DFT results

At the r²SCAN level, RbPaF6 [Cmme] (5 GPa) shows a computed minimum direct energy gap of 4.537 eV. At the r²SCAN+D3(BJ) level, C10H10Cl2ZnN6O2 [P-1] shows a computed Eg of 2.54 eV. At the r²SCAN+D3(BJ) level, NbW3S7Se [P3m1] (under biaxial strain of -0.75% in the (0001) plane) shows an atomic volume of 18.3 Å3/atom. At the GGA-PBEsol level, ZrAgAl [P-62m] shows a density of states N(E) averaged over approximately EF ± 0.2 eV of 0.410 states/eV per atom, a polycrystalline shear modulus in the Voigt-Reuss-Hill approximation of 55.72 GPa, a Hill-averaged Young's modulus of 145.4 GPa, a C11 of 186.3 GPa, a C12 of 82.08 GPa and a C13 of 102.0 GPa. At the rev-vdW-DF2 level, LiLuNiPb [F-43m] (under biaxial strain of +0.5% in the (001) plane) (remark: doubtful: the gap is so narrow that the bands may be inverted) shows a hole effective mass (harmonic mean over directions) of 0.223 m_e. At the PET-MAD-S 1.6 (machine-learned potential) level, CsCl-type rhodium aluminide (under biaxial strain of +1% in the (110) plane) shows an atomic volume of 13.4 Å3/atom. According to GGA-PBEsol, TiNi2Si6 [Immm] (-1% biaxial strain in the (010) plane) has an atomic volume of 13.8 Å3/atom. At the GGA-PBEsol level, Ti2Al2C3 [C2/m] shows a density of states N(E) averaged over approximately EF ± 0.2 eV of 0.379 states/eV per atom. According to TM, TaAuGa2 [P4/mmm] has a density of states N(E) averaged over approximately EF ± 0.2 eV of 0.349 states/eV per atom and an average vF of 5.214 10⁵ m/s. According to N12, Sn4SSeTe2 [Cmmm] has an atomic volume of 28.7 Å3/atom. At the GGA-PBEsol level, CaMnF6 [P312] shows a polycrystalline shear modulus in the Voigt-Reuss-Hill approximation of 18.70 GPa, a Hill-averaged Young's modulus of 49.03 GPa, a largest local magnetic moment (spin contribution) of 2.684 μ_B, a total energy with respect to the R-3 structure of 9.17 meV atom⁻¹, an isotropic Poisson ratio (VRH) of 0.311 and a vL (polycrystal) of 4.621 km s⁻¹. According to GGA-PBEsol, Ta4Nb5 [P-3m1] has a lattice parameter along the a axis of 4.637 Å, a c-axis lattice parameter of 8.495 Å, a D_calc of 12.47 g/cm^3 and a mean distance to the closest neighbouring atom of 2.818 Å.